First-principles data

- (001) monoclinic Sr2Pd2In3 surface (C2/m, no. 12), film 7.0 angstroms in thickness: rMS-RPBEl (remark: doubtful: it includes the strain energy of another functional's geometry) surface energy 0.84 J/m²
- (110) tetragonal Sc3Se surface (I-4, no. 82), film 7.8 angstroms in thickness: GGA-PBEsol surface energy 1.17 J/m²
- (110) cubic Mg2NiAg surface (Fm-3m, no. 225), film 6.7 angstroms in thickness: HSE06 hybrid DFT (remark: doubtful: it includes the strain energy of another functional's geometry) surface energy 1.02 J/m²
- Cs2KIrF6 (Fm-3m), (110) surface, 6.4 Å film: GGA-PBEsol surface energy 0.32 J/m²
- (110) tetragonal Al2PSb surface (I-42d, no. 122), film 4.1 angstroms in thickness: DFT-LDA (remark: doubtful: it includes the strain energy of another functional's geometry) surface energy 0.71 J/m²
- InGa3P2As2 (Cm), (010) surface, 4.0 Å film: PET-OMAD-S (machine-learned potential) surface energy 0.60 J/m²
- (010) monoclinic Rb2ZrCl4Br2 surface (C2/m, no. 12), film 3.6 angstroms in thickness: optPBE-vdW (remark: doubtful: it includes the strain energy of another functional's geometry) surface energy 0.19 J/m²
- ScRh4Ga3 (R-3m), (10-10) surface, 3.7 Å film: r2SCAN meta-GGA surface energy 1.93 J/m²
- (001) triclinic Ca2MnN3 surface (P-1, no. 2), film 11.5 angstroms in thickness: GGA-PBEsol surface energy 1.06 J/m²
- Mg2ZrIr3 (Cmmm), (010) surface, 13.4 Å film: r2SCAN meta-GGA surface energy 2.30 J/m²
- (110) cubic ScHfIrCu surface (F-43m, no. 216), film 4.5 angstroms in thickness: GGA-PBEsol surface energy 1.58 J/m²
- ScHf2Rh4Zn (R-3m), (10-10) surface, 6.4 Å film: GGA-PBEsol surface energy 2.13 J/m²
- AlSn4 (Ccce), (001) surface, 9.9 Å film: r2SCAN meta-GGA (remark: doubtful: it includes the strain energy of another functional's geometry) surface energy 0.38 J/m²
- (110) tetragonal CoPd2Al3 surface (P4/mmm, no. 123), film 4.1 angstroms in thickness: r2SCAN meta-GGA (remark: doubtful: it includes the strain energy of another functional's geometry) surface energy 1.62 J/m²
- (11-20) rhombohedral Co2MoSi3 surface (R3m, no. 160), film 7.6 angstroms in thickness: r2SCAN meta-GGA (remark: doubtful: it includes the strain energy of another functional's geometry) surface energy 2.33 J/m²
- (11-20) hexagonal Sc2SnN surface (P63/mmc, no. 194), film 6.5 angstroms in thickness: HSE06 hybrid DFT (remark: doubtful: it includes the strain energy of another functional's geometry) surface energy 1.50 J/m²